K4Sr2TiP4 (Cc) by r²SCAN+rVV10 => energy above the hull (EAH) 0.0 meV per atom, cohesive energy per atom 3.36 eV per atom, mass per unit volume 2.56 g/cm3
Li8ScO6 (R-3) by r²SCAN => E_f -2.19 eV per atom